Calculated properties

Task: estimate the HSE result for cubic Rb2NaAsCl6 (Fm-3m).
Answer: calculated E_g 3.95 eV

Q: What does r²SCAN give for monoclinic Fe3Pt5Al (C2)?
A: The calculated E_g is 0.00 eV.

Q: What does HSE give for Y3AsS3 (Pm-3m)?
A: The calculated E_g is 1.04 eV.

Task: estimate the HSE result for triclinic Na26GaNb7O32 (P1).
Answer: calculated E_g 4.61 eV

Q: What does DD-r2SCANH with spin-orbit coupling give for monoclinic Li2Ba2SrCaSi2N6 (C2/c)?
A: The calculated E_g is 3.27 eV.

Task: estimate the DD-r2SCANH with spin-orbit coupling result for orthorhombic Zn3Se2S (Cmc21).
Answer: calculated E_g 3.20 eV

Task: estimate the HSE result for Tl4HfS4 (P21/c).
Answer: calculated E_g 2.86 eV

Task: estimate the GGA-PBEsol result for hexagonal Cu6Ga2Al (P-62m).
Answer: calculated E_g 0.00 eV